According to hybrid DFT (HSE06), V2Li2SeS5 (No. 1) has a formation enthalpy of -0.86 eV atom⁻¹.
According to rVV10, ZrTeH2 (No. 166) has a formation enthalpy of -0.58 eV atom⁻¹.
At the RPA@r2SCAN level, ordered TaW0.5Mo0.5 (No. 225) shows a formation enthalpy of -0.15 eV atom⁻¹.
At the SevenNet-l3i5+D3(BJ) (machine-learned potential) level, TiAs2O6F2 (No. 164) shows a formation enthalpy of -1.85 eV atom⁻¹.
At the hybrid DFT (HSE06) level, Au3VTe4 (P-43m) (remark: doubtful: it includes the strain energy of another functional's geometry) shows a formation enthalpy of -0.24 eV atom⁻¹.
According to DFT (PBEsol), In2Ga3As5 (I-4m2) has a formation enthalpy of -0.25 eV atom⁻¹.
At the DFT (PBEsol) level, CuIn2AsS2 (I-4m2) shows a formation enthalpy of -0.38 eV atom⁻¹.
According to PET-MAD-S 1.6 (machine-learned potential), Sr6S5Se (C2/m) has a formation enthalpy of -2.49 eV atom⁻¹.
According to DFT (PBEsol), WRuRhPt (Pmmm) has a formation enthalpy of -0.21 eV atom⁻¹.
According to MACE-MPA-0 (machine-learned potential), VInSe2 (No. 187) has a formation enthalpy of -0.55 eV atom⁻¹.
According to WC, AuLi3Se2 (No. 167) (remark: doubtful: it includes the strain energy of another functional's geometry) has a formation enthalpy of -0.92 eV atom⁻¹.
At the SCAN+rVV10 level, Y2Ba2O5 (No. 46) (remark: doubtful: it includes the strain energy of another functional's geometry) shows a formation enthalpy of -3.48 eV atom⁻¹.